r²SCAN gives Pd3Bi2S2 in C2/m a mean interband ε2 from 800 to 2500 nm of 27.

r²SCAN+U gives PbNiPuO$_6$ in P$\bar{3}$1c a states at Fermi level with spin-orbit coupling of 0.20 per eV per atom.